DFT results

Crystal, System, Functional, Remark, Result
a-InGaZnO₄, "O atom (bonded to 1 In, 2 Ga and 1 Zn at 1.86 to 2.37 Å), quenched sample no. 4, free of defects", DFT-r2SCAN, "such values missed their lab check; a learned potential made the glass; the sign means little, as η is near 1", NQCC C_Q for ¹⁷O 2.96 MHz; electric field gradient asymmetry parameter 0.97
antiparallel ZrSe₂ homobilayer switching from AbC AcB to AbC BaC stacking by interlayer sliding, "site letters run upward through the stack, cations lowercase and anions uppercase", rev-vdW-DF2, the same calculation in r2SCAN+rVV10 missed its lab check; sensitive to the choice of valence shells, FK-model width of a shear domain boundary 4.35 nm
otherwise H-covered diamond(111), "reaction C2H4(g) → C2H4* (addition to dangling bonds; one C atom bonds to the bare site) at a bare C atom, a neighbouring C bears H, 0.88 nm² cell", ωB97M-V//r2SCAN+rVV10, r2SCAN+rVV10 missed its lab check on barriers; a barrierless path may exist, "Ea from the adsorbed state 0.39 eV; relative energy of the transition state (zero = separated reactants) 0.16 eV; activation energy of the reverse reaction 0.84 eV; overall activation energy, largest rise from any state to a later one 0.39 eV"
elementary step Al(CH₃)₂ClI* + * → Al(CH₃)ClI* + CH₃* on Al-terminated Al₃Ti(110), -, optB88-vdW//rev-vdW-DF2, this method puts whole depositions too far uphill, reaction energy with each species adsorbed separately -0.21 eV